Computed values

* Ti2WCo6Ni3 (R3m): SevenNet-l3i5 (machine-learned potential) lowest zone-centre optic mode frequency (negative when imaginary) 88.74 cm^-1
* Cu₃InSe₆ (Cmmm, orthorhombic): PBEsol density of states within about 0.2 eV of the Fermi energy 0.696 states/eV per atom
* LiSeAsTe (Cm, monoclinic): PBEsol (remark: without LO-TO splitting) top zone-centre optical mode 334 cm^-1
* Pb₃CdSnTe₅ (R3m, rhombohedral), (0001) in-plane biaxial strain of +1.6%, no out-of-plane cell relaxation: PBEsol electron effective mass 0.12 m₀
* CaCuO₂ (Cmmm, orthorhombic), +1.5% uniaxial strain parallel to [001]: SevenNet-l3i5 (machine-learned potential) atomic volume 12.2 Å^3/atom
* Hf₈FeCoZn₂ (I4/mmm, tetragonal): PBEsol atomic volume 18.0 Å^3/atom
* molybdenum trisulphide (MoS₃) (Pnma, orthorhombic), under biaxial strain of -1.2% in the (001) plane: rev-vdW-DF2 calculated band gap Eg 0.62 eV
* ScTa₃ (Fm-3m, cubic): WC density of states within about 0.2 eV of the Fermi energy 1.579 states/eV per atom, mean Fermi velocity ⟨vF⟩ 4.034 10⁵ m/s